## SiH₄* → SiH₃* + H* on O-precovered, Si-terminated tetragonal WSi₂(112) (14.5 O/nm²), slab area 1.24 × 10⁻¹⁴ cm² per cell
rev-vdW-DF2 results
remark: this method missed its lab check on clean surfaces' barriers; the layer has a lower arrangement that the search missed; the barrier may be too high, as the path starts above the reactants' lowest state; the surface itself rearranges; the layer rearranges into a higher form than its reference, and a lower one may exist; may include a further rebuilding of the surface
E_a,app (from the gas-phase reactant): 1.82 eV

## reaction Cu(Me-amd)* → Cu* + Me-amd* on Al-terminated θ-CuAl2(001) precovered with 21.9 Cu per nm², 1.46 nm² cell, Me-amd: N,N'-dimethylacetamidinate
RPBE//rev-vdW-DF2 results
remark: the layer has a lower arrangement that the search missed; the barrier may be too high, as the path starts above the reactants' lowest state; the surface itself rearranges; counts from the reactant's rearranged layer; the top may be too high, as its layer is in a higher form than the reactant's; the layer is metastable
E_a,app (from the gas-phase reactant): -2.04 eV

## the reaction CH3CH2I* → C2H5* + I* on Ru(0001) precovered with 1.3 cod per nm², 1.59 nm² cell, cod: 1,5-cyclooctadiene
rev-vdW-DF2 results
remark: this method missed its lab check on clean surfaces' barriers; any barrier to entering the layer is left out; further bonds break past the saddle
E_a,app (from the gas-phase reactant): -1.15 eV

## dissociation of adsorbed CH₃CH₂OH into adsorbed CH₂CH₂OH and H on C₆H₆-precovered Mo(110) (1.7 C₆H₆ per nm²), slab area 1.75 × 10⁻¹⁴ cm² per cell
optB88-vdW//rev-vdW-DF2 results
remark: the same calculation in rev-vdW-DF2 missed its lab check on clean surfaces' barriers; any barrier to entering the layer is left out
E_a,app (from the gas-phase reactant): -0.05 eV

## reaction Ni(EtCp)2* → Ni(cyclo[C(CHCH3)CHCHCHCH])(EtCp)* + H* on Al/Ni-terminated NiAl(110) precovered with 11.0 H per nm², slab area 1.64 × 10⁻¹⁴ cm² per cell
RPBE//rev-vdW-DF2 results
E_a,app (from the gas-phase reactant): 1.70 eV
coverage-induced shift of the transition-state energy from its clean-surface value, both relative to the gas phase: 0.30 eV

## cleavage of H₂O* into OH* and H* on CsCl-structured RuSi(110) with Ru/Si termination and 13.4 preadsorbed O per nm², slab area 0.97 × 10⁻¹⁴ cm² per cell
optB88-vdW//rev-vdW-DF2 results
remark: the same calculation in rev-vdW-DF2 missed its lab check on clean surfaces' barriers; the layer has a lower arrangement that the search missed; the surface itself rearranges; the layer rearranges into a higher form than its reference, and a lower one may exist; may include a further rebuilding of the surface; any barrier to entering the layer is left out
E_a,app (from the gas-phase reactant): 0.07 eV

## reaction Ru(tmm)(CO)3* → Ru(CH2C(CH)CH2)(CO)3* + H* on Al-terminated RuAl(100) precovered with 16.1 H per nm², 1.61 nm² cell, tmm: trimethylenemethane
optB88-vdW//rev-vdW-DF2 results
remark: the same calculation in rev-vdW-DF2 missed its lab check on clean surfaces' barriers; any barrier to entering the layer is left out
E_a,app (from the gas-phase reactant): -0.99 eV

## reaction TaF₅* → TaF₄* + F* on Al-terminated Al₃Ta(110) precovered with 7.2 CH₃ per nm², slab area 1.4 × 10⁻¹⁴ cm² per cell
rev-vdW-DF2 results
remark: this method missed its lab check on clean surfaces' barriers; the layer has a lower arrangement that the search missed; the saddle has no imaginary mode on a rigid slab; the layer rearranges into a lower form than its reference; any barrier to entering the layer is left out
E_a,app (from the gas-phase reactant): -0.25 eV

## the reaction Ti(N(CH3)2)2Cl2* → Ti(N(CH3)2)2Cl* + Cl* on Al-terminated Al3Ti(110) precovered with 2.9 CH3CH(CH2)CH3 per nm², 1.4 nm² cell
rev-vdW-DF2 results
remark: this method missed its lab check on clean surfaces' barriers; the barrier may be too high, as the path starts above the reactants' lowest state; the layer rearranges into a higher form than its reference, and a lower one may exist; the search may have missed a lower arrangement of the layer
E_a,app (from the gas-phase reactant): -0.38 eV
coverage-induced shift of the transition-state energy from its clean-surface value, both relative to the gas phase: 1.26 eV

## the reaction CH3CH(CH3)OH* → CH3C(CH3)OH* + H* on Rh(111) precovered with 1.3 hfac per nm², 1.57 nm² cell, hfac: hexafluoroacetylacetonate
RPBE//rev-vdW-DF2 results
remark: any barrier to entering the layer is left out
E_a,app (from the gas-phase reactant): 1.07 eV

## HBr(ad) → Br(ad) + H(ad) on the Si-terminated tetragonal MoSi₂(112) slab pre-dosed with 6.5 Br per nm², slab area 1.24 × 10⁻¹⁴ cm² per cell
RPBE//rev-vdW-DF2 results
remark: the layer has a lower arrangement that the search missed; the surface itself rearranges
E_a,app (from the gas-phase reactant): 1.05 eV
coverage-induced shift of the transition-state energy from its clean-surface value, both relative to the gas phase: 0.94 eV

## reaction Co(Me-amd)2* → Co(CH3NC(CH3)NCH2)(Me-amd)* + H* on Co/Si-terminated CoSi(100) precovered with 10.2 H per nm², 1.56 nm² cell, Me-amd: N,N'-dimethylacetamidinate
RPBE//rev-vdW-DF2 results
remark: the barrier may be far too high, as the path may not begin at the reactant's lowest pose; any barrier to entering the layer is left out
E_a,app (from the gas-phase reactant): 1.67 eV

## reaction Co(EtCp)2* → Co(cyclo[C(CHCH3)CHCHCHCH])(EtCp)* + H* on Si-terminated CoSi2(111) precovered with 2.0 (EtCp) per nm², slab area 1.49 × 10⁻¹⁴ cm² per cell
RPBE//rev-vdW-DF2 results
remark: the layer rearranges into a higher form than its reference, and a lower one may exist; the search may have missed a lower arrangement of the layer
E_a,app (from the gas-phase reactant): 2.88 eV
coverage-induced shift of the transition-state energy from its clean-surface value, both relative to the gas phase: 1.85 eV

## SiH₃CH₃* dissociating into SiH₂CH₃* and H* on Ni/Si-terminated NiSi (111) precovered with 1.9 1-dimethylamino-2-propoxide per square nanometre, 1.54 nm² cell, dmap: 1-dimethylamino-2-propoxide
rev-vdW-DF2 results
remark: this method missed its lab check on clean surfaces' barriers; the layer has a lower arrangement that the search missed; the saddle has no imaginary mode on a rigid slab; the barrier may be too low, as DFT didn't follow the whole path; any barrier to entering the layer is left out; the top lies below the separated reactants or products
E_a,app (from the gas-phase reactant): -0.32 eV

## Ir(CH₂CHCH₂)₃* dissociation to Ir(CH₂CHCH₂)₂(CH₂CCH₂)* + H* on O/Ir(111) with 5.0 O atoms/nm², slab area 1.61 × 10⁻¹⁴ cm² per cell
optB88-vdW//rev-vdW-DF2 results
remark: the same calculation in rev-vdW-DF2 missed its lab check on clean surfaces' barriers; any barrier to entering the layer is left out
E_a,app (from the gas-phase reactant): -0.99 eV

## reaction SiH3N(CH3)2* → N(CH3)2* + SiH3* on Ni-terminated δ-Ni2Si(100) (axes b < a < c) precovered with 5.7 CO per nm², slab area 1.05 × 10⁻¹⁴ cm² per cell
optB88-vdW//rev-vdW-DF2 results
remark: the same calculation in rev-vdW-DF2 missed its lab check on clean surfaces' barriers; the layer rearranges into a higher form than its reference, and a lower one may exist; only an estimate, as no saddle converged
E_a,app (from the gas-phase reactant): -0.73 eV
coverage-induced shift of the transition-state energy from its clean-surface value, both relative to the gas phase: 0.54 eV